[detailed balance with unit sticking on optB88-vdW//rev-vdW-DF2] Ru(hfac)2(CO)2 adsorbed on Ru(0001), hfac: hexafluoroacetylacetonate (remark: the same calculation in rev-vdW-DF2 missed its lab check on binding energies): log10(k_des/s⁻¹) at 200 °C = -16.6, log10(k_des/s⁻¹) at 300 °C = -10.0, log10(k_des/s⁻¹) at 400 °C = -5.4
[ωB97M-V/C-PCM//B3LYP-D4] the aqueous cleavage of the Si-O bond of SiF3-OB(OH)2 (a cluster model of borosilicate glass) by HF with H3O⁺, 3 further explicit waters, etchant at 1 mol/L, its parts already together, associative path (remark: this method missed its lab check): relative Gibbs energy of the pre-reactive complex (25 °C, separated reactants as zero) = 36.1 kJ/mol, Gibbs free energy difference ΔG at 25 °C of transition state 1 (Si-F formation accompanied by H transfer) with respect to the sum of the isolated reactants = 68.1 kJ/mol, Gibbs free energy at 25 °C of adduct intermediate Int1 referenced to the infinitely separated reactants = 30.9 kJ/mol, relative Gibbs energy of the adduct INT2 (25 °C, separated reactants as zero) = 30.5 kJ/mol, free energy of the third transition state (Si-O bond breaking) with respect to the isolated reactants at 25 °C = 33.9 kJ/mol, G_rel of the product complex (25 °C, reference: infinitely separated reactants) = 28.9 kJ/mol
[ωB97X-D3(BJ)] gaseous Sb(NH2)2⁺, singlet, cation of: diamidoantimony: Hirshfeld partial charge on antimony = 0.85 e, net Hirshfeld charge per NH₂ group = 0.08 e
[GGA-PBEsol] hexagonal lanthanum(III) oxide in P-3m1, migration of the Y_La–Vac_La pair, path: the lowest for long-range travel within one plane, charge -3 (remark: a rival form or path lies close; an unconfirmed saddle; not checked against measurements): lowest eigenvalue of the saddle-point elastic dipole tensor relative to the orientation-averaged ground state (positive for lattice expansion) = -0.5 eV, intermediate principal component of the activation elastic dipole, saddle point minus orientation-averaged ground state (positive if it expands the crystal) = 1.1 eV, largest principal value of the saddle-point elastic dipole tensor relative to the orientationally averaged ground-state dipole tensor (positive for lattice expansion) = 9.6 eV
[a mean-field microkinetic model on optB88-vdW//rev-vdW-DF2 (worse than guessing on published processes)] thermal ALD of Al3Ti on Al-terminated Al3Ti(110) from TiCpCl3, then Al(CH3)3, doses: 10 Pa for 2 s then 100 Pa for 10 s, with 5 s purges (remark: this model missed its lab check; the model has no sink for the precursor's carbon, so any that stays limits growth; saturation is unsure, as dense layers rebuild the surface; no growth of Al3Ti, with solid TiC favoured; that may be false, as this functional puts deposition too far uphill): net Al gain per ALD cycle at a substrate temperature of 100 °C = 0.00 atoms/nm², net Ti gain per ALD cycle at a substrate temperature of 100 °C = 0.00 atoms/nm², net Al gain per ALD cycle at a substrate temperature of 200 °C = 0.00 atoms/nm², net Ti gain per ALD cycle at a substrate temperature of 200 °C = 0.00 atoms/nm²
[r²SCAN] InGaZnO4 (amorphous, low density, 5.24 g/cm³), In atom (with a share of the trapped electrons; neighbours O at 2.16, 2.18, 2.20 and 2.29 Å; nearest metal Ga at 2.64 Å; 2.96 Å from the defect) at interstitial H (charge -1; as a hydroxyl; nearest metals Zn at 2.7 Å, In at 2.8 Å, Ga at 2.8 Å, In at 3.0 Å and Zn at 3.1 Å) (remark: such values missed their lab check, which had only other elements; a learned potential made the glass; metals trap two of the electrons, and in HSE06 such forms are almost never as stable as charge +1; includes a lasting rearrangement of the glass): nuclear quadrupole interaction constant C_Q(¹¹⁵In) = -274 MHz, η (EFG) = 0.24
[DD-RSH-CAM] baddeleyite-type hafnium dioxide, Ta substituting for Hf (remark: this method missed its lab check on levels): zero-phonon line for hole capture in charge state 0 = 5.21 eV, E_rel (h⁺ capture at q = 0) = 0.95 eV, mean energy of the phonons coupled to hole capture by a centre of charge 0 = 82 meV, S (Huang–Rhys, lower bound) for h⁺ capture at q = 0 = 11.6, classical hole capture barrier from the configuration coordinate diagram (initial charge 0) = 4.79 eV, luminescence peak if a centre of charge 0 captures a hole radiatively = 4.26 eV
[ωB97X-D3(BJ)] gaseous YCl2(NHMe)⁺, doublet, cation of: dichloro(methylamido)yttrium: r(Y-Cl) (center to ligand) = 2.374 angstrom, Y–N separation = 2.369 angstrom, Cl–Y–Cl valence angle = 119 °, minimum bond angle θ(Cl–Y–N) = 99 °, largest Cl–Y–N bond angle = 100 °